Computed values

ordered GeS0.5Te0.5 in Pmc21, freestanding sheet, layer number N = 1
functional: optB88-vdW
remark: doubtful
E_vac − E_VBM: 4.6 eV

Pt1 Se4 Sn1 in C2/m, freestanding sheet, 2-layer slab
functional: hybrid DFT (HSE06)
E_vac − E_VBM: 6.0 eV

Ac1 I1 Tl1, neutral V(I) defect in a sheet, supercell of 24 atoms
functional: HISS
remark: doubtful
E_vac − E_VBM: 3.8 eV

ordered GaSe0.5S0.5 in Pm, freestanding sheet, layer number N = 1
functional: TASK
E_vac − E_VBM: 6.2 eV

Bi1 O3 Sc1 in P21/c, (001) face, 7.5-Å-thick slab
functional: hybrid DFT (HSE06)
E_vac − E_VBM: 6.4 eV

PdSeO3 (palladium selenite), neutral V(Se) defect in a sheet, supercell of 40 atoms
functional: MS-PBEl
remark: doubtful
E_vac − E_VBM: 5.2 eV

Ba1 Eu2 Ni1 O5 in Immm, (100) face, 3.8-Å-thick slab
functional: hybrid DFT (HSE06)
E_vac − E_VBM: 3.8 eV

NaAlSe2 in I-42d, (110) surface, 9.4 Å film
functional: PBEsol+D3
E_vac − E_VBM: 5.4 eV

Ga3 In3 S1 Te5, neutral V(Ga) defect (next to 1 In and 3 Te) in a sheet, supercell of 60 atoms
functional: sX-LDA
remark: doubtful
E_vac − E_VBM: 5.6 eV

orthorhombic perovskite sodium iron trifluoride, (100) face, 5.7-Å-thick slab
functional: DFT (PBEsol)
E_vac − E_VBM: 3.7 eV

ordered Mg0.25Cd0.75S0.25Se0.75 in Cm, (010) face, 8.5-Å-thick slab
functional: HSEsol
E_vac − E_VBM: 6.6 eV

Mo2SSe2Te in Cm, sheet, 2 layers
functional: r²SCAN+D3(BJ)
remark: doubtful
E_vac − E_VBM: 5.4 eV

NbOBr2 in C2, sheet, 1 layer
functional: HSE06+D3
E_vac − E_VBM: 6.4 eV

Be1 Te3 Zn2, thin (100)-oriented layer, ~8 Å slab cut parallel to {110} of the cubic parent structure, with S occupying the outermost Te sites
functional: PBEsol+D3
E_vac − E_VBM: 5.5 eV

ordered Hf0.75Zr0.25S2, freestanding sheet
functional: DFT (r2SCAN)
E_vac − E_VBM: 6.7 eV

ordered In0.8Al0.2P0.8As0.2 in I-4m2, (100) face, 6.2-Å-thick slab
functional: HSE03
E_vac − E_VBM: 5.4 eV

Co2 Cu1 F8 Sr1 in Cmmm, (010) face, 10.8-Å-thick slab
functional: HISS
E_vac − E_VBM: 7.9 eV

Ba2HgAsBi in Cmc21, (100) surface, 7.2 Å film
functional: DFT (PBEsol)
E_vac − E_VBM: 3.5 eV

As3 Ga1 In2 in Cmc21, (100) face, 12.3-Å-thick slab
functional: rev-vdW-DF2
E_vac − E_VBM: 4.9 eV

O6 Pt1 Sr1 Te1 in P312, (11-20) face, 10.5-Å-thick slab
functional: HISS
E_vac − E_VBM: 7.6 eV

ordered Mg0.5Hg0.5O in C2/c, (001) face, 10.7-Å-thick slab
functional: hybrid DFT (HSE06)
E_vac − E_VBM: 6.6 eV

Ag2 Ge1 S3 in Cc, (010) face, 6.0-Å-thick slab
functional: rev-vdW-DF2
E_vac − E_VBM: 5.8 eV

ordered SnS0.5Te0.5 in Pmc21, (010) face, 13.8-Å-thick slab
functional: vdW-DF3-opt1
E_vac − E_VBM: 4.9 eV

Cs2 Sb1 Tl1 in Imm2, (100) face, 11.5-Å-thick slab
functional: HLE16
E_vac − E_VBM: 2.3 eV